Simulation summary

Within r2SCAN meta-GGA, hexagonal Sc6CuP2 (space group P-62m) is found to have a plasma frequency ω_p of 2.32 eV, a root-mean-square Fermi velocity of 2.73 ×10⁵ m/s, an electrical resistivity times electron MFP of 25.7 ×10⁻¹⁶ Ω m², a lowest plasma frequency ω_p of 1.72 eV, a maximum plasma frequency of 3.19 eV and a resistivity–mean free path product along the best axis of 13.8 ×10⁻¹⁶ Ω m².
Within r2SCAN meta-GGA, hexagonal ZrCo6Si4 (space group P-6m2) is found to have a plasma frequency ω_p of 1.78 eV, a root-mean-square Fermi velocity of 1.78 ×10⁵ m/s, an electrical resistivity times electron MFP of 30.2 ×10⁻¹⁶ Ω m², a lowest plasma frequency ω_p of 1.69 eV, a maximum plasma frequency of 1.83 eV and a resistivity–mean free path product along the best axis of 27.9 ×10⁻¹⁶ Ω m².
cubic YAg3Ti4O12 (space group Im-3) was studied in r2SCAN meta-GGA, where its plasma frequency ω_p equals 1.53 eV, its root-mean-square Fermi velocity equals 2.03 ×10⁵ m/s, its electrical resistivity times electron MFP equals 43.0 ×10⁻¹⁶ Ω m² and its current spin polarisation P equals -100 %.
Within r2SCAN meta-GGA, monoclinic SrGaGe3 (space group P21/m) is found to have a plasma frequency ω_p of 3.25 eV, a root-mean-square Fermi velocity of 5.65 ×10⁵ m/s, an electrical resistivity times electron MFP of 28.5 ×10⁻¹⁶ Ω m², a lowest plasma frequency ω_p of 2.77 eV, a maximum plasma frequency of 3.72 eV and a resistivity–mean free path product along the best axis of 22.4 ×10⁻¹⁶ Ω m².